First-principles data

With PBEsol+U, we obtain for layered CoLiO2 (R-3m) (+1.2% strain applied along the [1-100] axis) an energy relative to the unstrained cell of 1.078 meV/atom and a uniaxial stress, positive in tension of 4.045 GPa. Calculations on ZrTiPbO2 (Cmcm) with r2SCAN+rVV10 yield a density of states within about 0.4 eV of the Fermi level of 0.451 states/eV per atom, a spin polarisation near the Fermi level of 57.45 %, a largest spin moment on one atom of 0.825 μB and an energy of mixing from Zr2PbO2 and Ti2PbO2 in the I4/mmm structure of 1.806 meV/atom. With hybrid DFT (HSE06), we obtain for Pb4P2IBr (P2/m) a theoretical band gap of 0.00 eV. Calculations on Li2ReBr5Cl (P1) with rVV10 (remark: not the ground state) yield a bulk modulus of 19 GPa. Calculations on Pt2AgGa (Fmmm) with DFT (r2SCAN) yield a theoretical band gap of 0.00 eV. With PBEsol on HSE06 bands with spin–orbit coupling, we obtain for InSc2N3 (Immm) (+1% strain applied along the [100] axis) an electron mobility at 300 K (mean over directions) of 302.5 cm²/(V s), an electron mobility at 300 K (along the stress) of 328.0 cm²/(V s), an electron mobility at 300 K (across the stress, on average) of 289.7 cm²/(V s), a hole mobility at 300 K (mean over directions) of 144.4 cm²/(V s), a hole mobility at 300 K (along the stress) of 112.7 cm²/(V s) and a hole mobility at 300 K (across the stress, on average) of 160.3 cm²/(V s). With DFT (PBEsol), we obtain for Zn2PtNi3La4 (Cm) a formation energy of -0.48 eV per atom. Calculations on KAl2F7 (Cmmm) with DFT (PBEsol) (remark: without LO-TO splitting) yield a highest zone-center phonon frequency of 611 cm⁻¹.